First-principles data

NbPt₂ (#71) by DFT (r2SCAN) -> √⟨v_F²⟩ 6.75 10⁵ m/s, plasma frequency along the a axis 8.42 eV, plasma frequency along the b axis 5.92 eV, Drude plasma frequency for E ∥ c 3.78 eV
PdCd₂In (#194) by DFT (r2SCAN) -> √⟨v_F²⟩ 11.34 10⁵ m/s
L12 Cu3Al (Pm-3m) by DFT (r2SCAN) -> √⟨v_F²⟩ 11.92 10⁵ m/s, plasma frequency along the a axis 9.27 eV, plasma frequency along the b axis 9.27 eV, Drude plasma frequency for E ∥ c 9.27 eV
Sc2Co3Si (P63/mmc) by DFT (r2SCAN) -> √⟨v_F²⟩ 1.84 10⁵ m/s, plasma frequency along the a axis 1.59 eV, plasma frequency along the b axis 1.59 eV, Drude plasma frequency for E ∥ c 2.94 eV